C interstitial at the asymmetric Σ75 (3 -4 0)/(2 -11 10) grain boundary in bcc W (52.2°) (site ranked 43 of 135 from the most stable by a learned potential, 0.66 solute atoms per nm²) was studied in r2SCAN meta-GGA, where its smallest distance between an carbon atom and any tungsten atom equals 2.11 Å, its Q_Bader of solute C equals -1.66 e and its Voronoi cell volume of the C solute equals 10.3 Å3.